First-principles data

We ran revPBE on Li1 Sc1 Se1 Te1 (R3m) (remark: doubtful: the cell and its end members may not have kept one structure) and found that its mixing enthalpy with respect to R3m LiScTe2 and R3m LiScSe2 is 23.43 meV/atom.